Simulation summary

1. Cd4Zn2SSe5 [P3m1], under biaxial strain of -1% in the (0001) plane: MACE-MPA-0 (machine-learned potential) mean atomic volume 27.0 A^3/atom
2. Hf3NbO8 [P-4m2]: PBEsol mean atomic volume 10.7 A^3/atom
3. TlInTe5 [C2]: PBEsol bulk modulus B0 19 GPa
4. Zn6SeS2Te3 [P31m], under biaxial strain of -1.6% in the (0001) plane: PBEsol relative change in the (0001) interplanar spacing 0.939 %
5. Zn2SiGeP4 [Pc], under biaxial strain of +1.2% in the (010) plane: r²SCAN strain-induced change in total energy 3.402 meV atom⁻¹, average in-plane stress (σxx + σyy)/2 (tensile > 0) 2.320 GPa
6. MnNb2O6 [P42/mnm], +0.8% uniaxial strain along [110]: PBEsol max. atomic spin moment ms 3.853 μ_B, strain-induced change in total energy 0.627 meV atom⁻¹, uniaxial stress (tension positive) 2.288 GPa
7. Hf3ZrO8 [P-42m], under uniaxial strain of +1% in the [001] direction: HSE06@PBE calculated band gap 6.42 eV
8. Ti2SnO6 [C2], +2% biaxial strain in the (001) plane: rigid-ion Morse (force field) (remark: doubtful) mean atomic volume 20.9 A^3/atom
9. Sc2AlN3 [Immm], under biaxial strain of +0.5% in the (001) plane: PBEsol calculated band gap 0.44 eV
10. Pt4GeSi3 [Pm]: PW91 average DOS within approximately ±0.2 eV of the Fermi level 0.250 states/eV per atom
11. Cd3HgS3Se [P3m1]: SevenNet-0 (machine-learned potential) mean atomic volume 27.3 A^3/atom
12. SnCdO2 [Cm]: PBE+D3(BJ) CBM effective mass 0.17 m_e
13. Ag2CuAl [P4/mmm], at p = 16 GPa: PBE+D3(BJ) average DOS within approximately ±0.2 eV of the Fermi level 0.272 states/eV per atom, ⟨vF⟩ 11.20 10⁵ m/s
14. Li2NiIn [F-43m]: PW91 elastic stiffness c44 46.98 GPa, Poisson's ratio νH in the Hill approximation 0.311, polycrystalline longitudinal elastic wave velocity vl 4.326 km s⁻¹, transverse elastic wave velocity in the polycrystal 2.265 km s⁻¹, ΘD (elastic) 305.8 K
15. In6Se5S, sheet, +2% uniaxial strain along a shortest lattice vector, other dimensions held: CHGNet 0.3.0 (machine-learned potential) strain-induced change in total energy 0.329 meV atom⁻¹, σ2D (uniaxial, tensile positive) 0.320 N/m
16. ZrSi3O8 [Fmm2], under biaxial strain of +3% in the (100) plane: r²SCAN CBM effective mass 0.88 m_e